Calculated properties

compound, case, theory, remark, QCC C_Q for Zn-67 [MHz], quadrupole asymmetry parameter η
amorphous In-Zn oxide (In:Zn = 1:1), "Zn atom (bonded to 4 O at 1.92 to 2.03 Å) (the 2nd highest in coupling of 3 such), defect-free, quenched sample 7", DFT-r2SCAN, such values missed their lab check; a learned potential made the glass, -16.1, 0.52
amorphous Ga-Zn-O with Ga:Zn = 2:1, "Zn atom (bonded to 4 O; 3.68 Å from the defect) at interstitial H (charge +1; as a hydroxyl; nearest metals Zn at 2.3 Å, Ga at 2.4 Å, Zn at 2.5 Å, Ga at 2.7 Å and Ga at 3.2 Å)", DFT-r2SCAN, such values missed their lab check; a learned potential made the glass; includes a lasting rearrangement of the glass, 18.5, 0.86